Computed values

[PBEsol] KThSe4 [Cmmm]: volume = 29.6 Å³ per atom